DFT results

At the HISS level, W_Si near the SiO2/Si3N4 interface (1.2 Å into the amorphous SiO2 from interface 2, at a site bonded to 1 N + 3 O) (remark: one site in one model; one charge is only metastable; the same calculation in HSE06 missed its lab check) shows a (+2/+1) charge transition level above the VBM of amorphous Si3N4 of -0.23 eV.